Computed values

formula & space group & functional & computed band gap E_g [eV] \\
\hline
LiAgScAlSe4 & C2, #5 & WC & 2.0 \\